Computed values

## RbAgHgSe$_{2}$ in C2/m, cadmium substitutional on silver (Cd$_\text{Ag}$), 1 in 6
r2SCAN+rVV10 results
substitution energy E$_{sub}$: -0.25 eV

## Cd5S2Te3 in Imm2, (100) surface, 6.6 Å film
DFT-LDA results
remark: doubtful: it includes the strain energy of another functional's geometry
surface energy γ: 0.40 J m⁻²

## W$_{3}$VS$_{6}$Se$_{2}$ in Imm2, arsenic substitutional on sulfur (As$_\text{S}$) (next to 3 W), 1 in 12
MACE-MPA-0 (machine-learned potential) results
remark: doubtful: it includes the strain energy of another functional's geometry
substitution energy E$_{sub}$: 1.52 eV

## LaNiO6I in P312, (11-20) surface, 7.8 Å film
GGA-PBEsol results
VBM depth below vacuum: 5.45 eV

## TiV$_{7}$ in R-3m, neutral missing vanadium atom (Va$_\text{V}$) (next to 1 Ti and 13 V), 32-atom cell, Ti-rich
GGA-PBEsol results
formation energy: 2.18 eV

## CaPb$_{2}$SnTe$_{4}$ in P2/m
mBEEF results
remark: doubtful
average electron effective mass: 0.13 m_0

## Mo$_{2}$RuAl$_{5}$ in P4/mmm
optB88-vdW results
average DOS within approximately ±0.4 eV of the Fermi level: 0.723 states/eV per atom

## SnBiSbTe4, neutral Sn vacancy (site 2 of 2) in a sheet, 28-atom cell
r2SCAN meta-GGA results
workfunction: 5.19 eV

## V4Ru4Ir5 in I4/m, (100) surface, 4.8 Å film
r2SCAN meta-GGA results
remark: doubtful: it includes the strain energy of another functional's geometry
surface energy γ: 3.24 J m⁻²

## La$_{2}$Rh$_{4}$GaSn$_{3}$ in C222, lead substitutional on tin (Pb$_\text{Sn}$) (4-fold site), 1 in 9
r2SCAN meta-GGA results
a: 6.318 Å
b-axis lattice constant: 6.313 Å
unit cell dimension c: 10.66 Å
average bond length at the dopant site (4 nearest neighbors): 2.663 Å
atomic volume change ΔΩ/Ω$_{0}$: 0.517 %

## Sb$_{2}$OSTe in C2/m
r2SCAN+D3(BJ) results
average bond length from Te to its 3 closest atoms: 2.954 Å

## InSbO3, sheet
HSE06 hybrid DFT results
electron affinity χ: 1.86 eV

## Ti$_{2}$Pt$_{9}$In in P4/mmm, neutral missing platinum atom (V$_\text{Pt}$) (site 2 of 4), 24-atom cell
r2SCAN meta-GGA results
average DOS within approximately ±0.4 eV of the Fermi level: 0.388 states/eV per atom

## CdI2-type SiS$_{2}$, two-dimensional crystal, 2 layers
HSE06+D3 results
calculated minimum direct band gap: 2.945 eV

## La$_{3}$Sc$_{2}$Ge$_{3}$ in P6$_{3}$/mcm, lutetium substitutional on scandium (Lu$_\text{Sc}$), 1 in 8
HSE06 hybrid DFT results
average DOS within approximately ±0.4 eV of the Fermi level: 0.780 states/eV per atom

## Ca3LaSn12 in P4/mmm, neutral Sn vacancy (site 1 of 5), 32-atom cell
r2SCAN meta-GGA results
average outward relaxation of the first-neighbor shell around the defect: -0.039 Å
maximum host-atom displacement: 0.220 Å